## fluorinated bixbyite Y₂O₃(111) slab with a bridging F surface density of 3.1 nm⁻², etch step *YF + HF(g) → *YF-F + H (on 1 O), where F is shared with Y and Y (HF splitting its H-F bond), at a site with one Y that starts bonded to O at 2.21, O at 2.27, O at 2.30, O at 2.32, O at 2.34 and F at 2.40 Å, 1.94 nm² cell
HSE06-D3(BJ)//r²SCAN+rVV10 results
remark: not checked against measurements
product energy relative to the separated reactants: -1.57 eV